Calculated properties

Cd3SSeTe (Imm2), (100) surface, 6.5 Å film; MACE-MPA-0 (machine-learned potential); surface energy: 0.26 J/m²
CaGeO3 (calcium metagermanate) (C2/c), (001) slab, t_film = 8.0 Å; rigid-ion Morse (force field); surface energy: 1.39 J/m²
Sc2MgN (P63/mmc), (10-10) slab, t_film = 11.1 Å; DFT-PBEsol; surface energy: 1.50 J/m²
SrRhPdP2 (I-4m2), (100) surface, 6.2 Å film; r²SCAN+rVV10; surface energy: 1.14 J/m²
LuNaSe2 (R-3m), (11-20) slab, t_film = 8.0 Å; PET-OMAD-S (machine-learned potential); surface energy: 0.62 J/m²
CoTa4Si (I422), (100) slab, t_film = 6.1 Å; DFT-r2SCAN; surface energy: 3.33 J/m²
Ag4Pd5 (I4/mmm), (100) slab, t_film = 12.6 Å; DFT-r2SCAN; surface energy: 1.58 J/m²
AgCo (P3m1), (11-20) slab, t_film = 5.4 Å; MACE-MPA-0 (machine-learned potential); surface energy: 1.15 J/m²